At the r²SCAN level, orthorhombic Li₂SiS₃ in Cmc2₁ shows a magnetic moment per atom of 0.00 Bohr magnetons per atom. At the r2SCAN+U level, orthorhombic cobalt orthosilicate in Pnma shows a maximum atomic magnetic moment μ_max of 2.62 μ_B, a Js of 0.00 T and an energy by which FM order is favored over the best competing order of -11 meV per magnetic atom. In the lab, Co2SiO4 (Pnma) shows an ordered moment of 3.86 μB (olivine, single crystal, for Co, 2.5 K, Co1 site (0,0,0), total moment, single-crystal neutron diffraction). According to r²SCAN, tetragonal CoZn₃ in I4/mmm has a shear modulus of elasticity of 57 GPa and a Young's modulus of 149 GPa. At the HSE06 level, stannite CuZn₂InSe₄ shows a theoretical band gap of 1.48 eV. At the the RPA on the volume (on r2SCAN's orbitals) level, orthorhombic Ba₂AgO₃ in Immm shows a RPA equilibrium volume of 18.11 Å^3/atom. At the r²SCAN level, orthorhombic Au₃PSe₄ in Pmn2₁ shows a magnetic moment per atom of 0.00 Bohr magnetons per atom. At the r²SCAN level, orthorhombic LaMn₂GeN in Cmcm shows a V/N of 16.7 Å^3/atom. According to r²SCAN, the (111) face of orthorhombic dimanganese boride in Fddd has a work function of 4.11 eV. According to r²SCAN, orthorhombic Mn₂Co₃Si in Cmmm has an E_form of -0.33 eV/atom. At the r²SCAN level, tetragonal LaAg₂GaGe in P4/nmm shows a mass density of 7.84 g/cm^3, a decomposition energy ΔEd (compound minus competing phases) of 54 meV per atom, a cohesive energy (E_coh) of 3.74 eV/atom and a Fermi-level density of states of 0.37 per eV per atom. According to r²SCAN, zinc metasilicate ilmenite has a magnetic moment per atom of 0.00 Bohr magnetons per atom. At the G0W0 with spin-orbit coupling level, AgMg2GaS4 in I-42m shows a theoretical band gap of 3.70 eV.